LiBaLaCl6 [P3]; r2SCAN; electronic part of the relative permittivity at the r²SCAN level: 3.36
PdHg intermetallic [Pm-3m]; r2SCAN; calculated density: 14.55 g/cm3; ΔE vs. competing phases: 13 meV per atom; cohesive energy of the solid: 2.49 eV per atom; density of states at the Fermi level: 0.36 per eV per atom; vs experimental value: PdHg (potarite, P4/mmm): density = 15.09 g/cm³ (calculated from cell, X-ray)
Cs2TlIrBr6 [Fm-3m]; PBEsol; calculated density: 5.63 g/cm3
lithium cobalt rhodium sulfide (Li2CoRhS4) [P-3m1]; r2SCAN; volume per atom: 15.0 Å³ per atom